InSb2O4Br (space group P4/mmm), neutral O vacancy, 32-atom cell by r²SCAN -> mean outward displacement of first-shell atoms from the defect site -0.005 Å, largest displacement magnitude among host-lattice atoms 0.233 Å
Rh3CuAl2 (space group P4/mmm) by HSE12s -> DOS within ~0.4 eV of EF 0.320 states/eV per atom
Ni6AlTe2 (space group Cm), neutral Al vacancy, 36-atom cell by r²SCAN -> DOS within ~0.4 eV of EF 0.896 states/eV per atom
HfTaAl4 (space group F-43m, No. 216), Ti substituting for Hf, 1 in 4 by MS0 -> reflectivity R(λ = 589 nm) 54.84 %, refractive index at 589 nm 4.149, imaginary refractive index (589 nm) 3.200, refractive index at 193 nm 1.405, imaginary refractive index (193 nm) 2.856
(111)-oriented Cr2Pt6B surface (space group Fm-3m, No. 225), 4.6 Å film by optB86b-vdW+SOC -> net magnetic moment μ 0.70 μ_B/atom
Mg3Zn2In (space group P4/mmm), (110) surface, 9.2 Å film by HSE -> calculated bandgap 0.00 eV
TaMoReS6 (space group Cm, No. 8), 2D sheet, 1 layer by BEEF-vdW -> cleaving energy 0.25 J/m^2
Ti5V3C2N2 (space group Cm, No. 8), Si substituting for C (next to 3 Ti and 3 V), 1 in 4 by r²SCAN -> lattice parameter along the a axis 7.060 Å, b-axis lattice constant 6.925 Å, unit-cell edge length c 6.121 Å, mean dopant-site bond length (CN = 6) 2.314 Å, volumetric strain based on volume per atom 4.612 %
(100)-oriented orthorhombic In2W3O12 surface, 13.5 Å film by HISS (remark: doubtful: it includes the strain energy of another functional's geometry) -> specific surface energy 0.37 J/m^2
(100)-oriented BaIn2Te4 surface (space group P4/nbm, No. 125), 12.7 Å film by MS-PBEl -> electron affinity (EA) 4.03 eV
Ag2CuSnS4 (space group I-4, No. 82), neutral Sn interstitial, 32-atom cell by GGA-PBEsol -> DOS within ~0.4 eV of EF 0.327 states/eV per atom
MnCo3 (space group R-3m), (0001) surface, 3.9 Å film by r²SCAN+SOC -> DOS within ~0.2 eV of EF 0.866 states/eV per atom, highest spin moment of any atom 3.790 Bohr magnetons, maximum absolute local orbital moment 0.090 Bohr magnetons
ordered Sn0.0625Ge0.75Si0.1875 (space group P3m1, No. 156), Sb substituting for Si (site 2 of 3), 1 in 9 by HSE -> calculated HOMO-LUMO gap 0.000 eV
RuPd3Si3Ge (space group Pm, No. 6) by PET-MAD-S 1.6 (machine-learned potential) -> cell volume per atom 14.7 Å³/atom
K4W2OCl10 (space group Fmmm, No. 69), Se substituting for Cl (3-fold site), 1 in 20 by r²SCAN -> lattice parameter along the a axis 10.26 Å, b-axis lattice constant 9.808 Å, unit-cell edge length c 17.78 Å, average distance from the dopant atom to the nearest neighboring atom 2.286 Å, volumetric strain based on volume per atom 1.130 %
Pt2Au (space group I4/mmm), (110) surface, 5.9 Å film by GGA-PBEsol -> specific surface energy 1.90 J/m^2